Ti4NbN5(001) (Immm, orthorhombic), 15.0 Å film | PBEsol | work function 3.10 eV
B27 TiSi(100), 13.1 Å film | r2SCAN | work function 2.92 eV
LuS (P63/mmc), (10-10) surface, 9.4 Å film | r2SCAN | work function 3.76 eV
SrAuSi3(100) (I4mm, tetragonal), 6.7 Å film | r2SCAN | work function 3.98 eV
SbP2 (P21/m, monoclinic), freestanding sheet, 1 layer | PBE+D3(BJ) | work function 3.98 eV
ordered Hf0.25Ti0.75(110) (P4/mmm, tetragonal), 6.4 Å film | LDA | work function 3.47 eV
Mn3Sn(0001) (P63/mmc, hexagonal), 8.5 Å film | r2SCAN+rVV10 (remark: doubtful) | work function 4.37 eV
RhCuAl4(100) (I422, tetragonal), 12.0 Å film | PBEsol | work function 4.32 eV
AuInSn(0001) (R-3m, rhombohedral), 7.6 Å film | PBE+D3(BJ) | work function 4.17 eV
PdNiSi2 (Pmn21), (100) surface, 6.8 Å film | PBE | work function 4.69 eV
SrMg(110) (Pm-3m, cubic), 11.8 Å film | PBE | work function 2.78 eV
CoPtGeSi(100) (Pmn21, orthorhombic), 5.2 Å film | PBEsol | work function 4.82 eV
HfSn2STe3Se2, freestanding sheet | PBE (remark: doubtful) | work function 5.10 eV
VN, (11-20) film, about 8 Å thick | RPBE (remark: doubtful) | work function 3.95 eV
AlCu(100) (C2/m, monoclinic), 8.6 Å film | LDA | work function 4.68 eV
hexagonal VSi2(0001), 10.6 Å film | PBEsol | work function 4.19 eV; vs lab value: VSi2 (P6222): work function 3.2 eV (298 K)
ordered PbSe0.5Te0.5(11-20) (R-3m, rhombohedral), 6.7 Å film | PBEsol | work function 4.46 eV
LiSc2Ga2(100) (P4/mbm, tetragonal), 10.3 Å film | PBE | work function 3.46 eV
Nb2TaCN2(110) (I4mm, tetragonal), 6.6 Å film | PBEsol | work function 3.37 eV
In (Im-3m), (001) surface, 11.2 Å film | r2SCAN | work function 3.92 eV; vs lab value: In (I4/mmm): work function 4.15 eV (polycrystal)
TiNbO4, (100)-oriented slab, about 10 Å thick ({110} on the underlying tetragonal axes), with Se for the outermost O | RPBE | work function 4.93 eV
MoNi, (101) film, about 11 Å thick ({111} on the underlying cubic axes) | PBEsol | work function 4.98 eV
1T-TiSe2 (P-3m1, trigonal), freestanding sheet, 2 layers | PBE | work function 5.36 eV
ordered Zr0.5Ti0.5Si(010) (Pmn21, orthorhombic), 20.1 Å film | PBE+rVV10L | work function 2.75 eV
hcp Hf(0001), 22.7 Å film | WC | work function 4.44 eV; vs lab value: Hf (P63/mmc): work function 3.6 eV (thermionic)
W5Mo(010) (Cmmm, orthorhombic), 6.7 Å film | optB88-vdW | work function 5.08 eV
InSb, (100)-oriented slab, about 12 Å thick | PBE | work function 4.34 eV
bcc Cr(111), 11.4 Å film | WC | work function 4.18 eV; vs lab value: Cr (α, bcc, Im-3m): work function 4.5 eV
B33 ZrNi(001), 12.2 Å film | revPBE | work function 3.11 eV
AlBP2(100) (C2/m, monoclinic), 11.8 Å film | PBE | work function 5.26 eV
Th2Ag, (101)-oriented slab, about 9 Å thick, with Hg for the outermost Ag | LDA | work function 3.75 eV
NiCdSn2(10-10) (P-3m1, trigonal), 7.3 Å film | vdW-DF2 | work function 4.14 eV